Task: estimate the HSE result for a Ga_In center in bixbyite diindium trioxide (in its lowest form at each charge) (remark: not checked against measurements).
Answer: lowest principal value of the force dipole tensor at defect charge q = 0 (positive when it dilates the crystal) -9.6 eV, second-largest principal component of the elastic dipole tensor for charge state 0 (positive if the defect expands the lattice) -9.6 eV and maximum eigenvalue of the elastic dipole tensor P_ij for q = 0 (positive = expansive) -7.5 eV

Task: estimate the RPBE result for zinc diffusion along the Σ11 (113)[11̄0] symmetric tilt grain boundary in face-centered cubic iridium (remark: the same calculation in r2SCAN missed its lab check).
Answer: relative stability of substitutional Zn (energy above the lowest-energy Zn state there) 0.00 eV and ΔE(Zn_Ir–V_Ir) vs. the lowest-energy Zn configuration there 1.12 eV

Q: What does HISS give for a Si dangling bond (backed by two O and one Si) with added NH2 near the interface of SiO2 on Si0.75Ge0.25(110) strained to Si (1.4 Å into the amorphous SiO2 from interface 1) (remark: one site in one model; the site was built around H, so may be tight; a lower structure may be missing; not checked against measurements)?
A: The passivation reaction energy (exothermic negative), exchanging atoms with N₂ and H₂ gas molecules, Fermi level at mid-gap of Si₀.₇₅Ge₀.₂₅ is -3.11 eV and the NH₃-based passivation reaction energy with 1/2 H₂ by-product (negative if exothermic), Fermi energy at mid-gap of Si₀.₇₅Ge₀.₂₅ is -1.88 eV.

Q: What does r²SCAN give for O at an interstitial site near the interface between (112̄0)-oriented 4H-SiC and its SiO₂ overlayer (1.7 Å into the 4H-SiC from interface 2, bonded to 3 Si at charge +2, bonded to 1 C + 1 Si at charge -2) (remark: one site in one model; a metastable level in HSE06; includes a wider rearrangement of the stack; the same calculation in HSE06 missed its lab check)?
A: The thermodynamic transition level ε(0/-1) relative to the 4H-SiC valence band maximum is 2.52 eV and the thermodynamic transition level ε(-1/-2) relative to the 4H-SiC valence band maximum is 2.55 eV.

Q: What does rev-vdW-DF2 give for the reaction SiHF* → SiF* + H* on Co/Si-terminated CoSi2(110)?
A: The length of the breaking Si-H bond in the transition state is 2.30 Å, the imaginary frequency of the transition state (magnitude, rigid slab) is 373 cm^-1, the total net Bader charge of the adsorbed species in the TS geometry is 0.05 e and the zero-point energy contribution to the forward activation barrier is -0.06 eV.

Q: What does r²SCAN give for an O atom (bonded to 3 Ga and 1 Zn; 2.96 Å from the defect) at interstitial H (charge -1; as H on metal; nearest metals Ga at 1.7 Å, Zn at 1.8 Å, Ga at 2.8 Å, Ga at 3.0 Å and Ga at 3.1 Å) in amorphous oxide with a metal composition of In:Ga:Zn = 1:4:1 (remark: such values missed their lab check; a learned potential made the glass; usually not the lowest form at this charge)?
A: The ¹⁷O quadrupole coupling constant (C_Q) is 3.78 MHz and the quadrupole asymmetry parameter η is 0.53.

Task: estimate the PBEsol on HSE06 geometries result for Liᵢ-In_Hf in monoclinic hafnium(IV) oxide (charge +1, spin 1/2, about C1 symmetry, nucleus: Hf with 7 O at 2.07 to 2.19 Å, 2.16 Å from the atom with the most spin) (remark: the isotropic part lacks core polarization).
Answer: ¹⁷⁷Hf isotropic hyperfine parameter a_iso -14.8 MHz and axial part (A∥ − A_iso)/2 of the ¹⁷⁷Hf hyperfine tensor -0.36 MHz

Q: What does TASK give for an O vacancy near the interface of Al₂O₃/SiO₂ on the (001) surface of Si (2.2 Å into the amorphous SiO2 from interface 3, the second interface of SiO2 with Al2O3, at a site bonded to 1 Al + 1 Si) (remark: one site in one model; one charge is only metastable; the same calculation in HSE06 missed its lab check)?
A: The trap energy E_T − E_V for the +2/+1 transition, referenced to the Si valence band is -0.38 eV, the trap energy E_T − E_V for the +2/0 transition, referenced to the Si valence band is -0.93 eV and the trap energy E_T − E_V for the +1/0 transition, referenced to the Si valence band is -1.48 eV.

Task: estimate the LAK on r2SCAN geometries result for bulk InSb (F-43m) in which 3.12% of the indium sites are occupied by calcium (impurity density 4.5×10²⁰ cm⁻³) (periodic array of neutral dopants, at the undoped r2SCAN+rVV10 lattice, no spin-orbit coupling) (remark: not checked against measurements).
Answer: number of free holes per dopant atom 1

Q: What does B3LYP-D4/C-PCM give for the first intermediate in the aqueous cleavage of the Si-N bond of Si(NH2)(OH)2-NH2 (a cluster model of silicon nitride) by F⁻ with NH4⁺ (3 further explicit waters, etchant at 1 mol/L, its parts already together, associative path; at this point: adduct)?
A: The Si-N bond distance (bond to the leaving group) is 1.755 Å, the new-bond length d(Si–F) is 1.796 Å and the bond angle between the newly attached and departing groups is 88 deg.

Task: estimate the r²SCAN result for Coᵢ-C_Si in diamond cubic elemental silicon (net spin 2 μB at charge +1 and 1 μB at charge 0) (remark: the pair isn't bound at some charges; one charge would lose its carrier to a band).
Answer: mass-weighted displacement ΔQ between charge states +1 and 0 1.98 amu^½ Å and largest shift in atomic position between the relaxed +1 and 0 charge states 0.16 Å

Q: What does a mean-field microkinetic model on optB88-vdW//rev-vdW-DF2 (worse than guessing on published processes) give for thermal ALD of rhodium on Rh(111) with [RhCl(PF₃)₂]2 as the precursor, followed by HI and then H₂ (doses: 10 Pa for 2 s then 100 Pa for 10 s then 100 Pa for 10 s, with 5 s purges) (remark: this model missed its lab check; self-limited growth, with solid Rh2P favoured; not yet steady)?
A: The net number of Rh atoms deposited per unit area per cycle at 300 °C is 3.5 atoms/nm².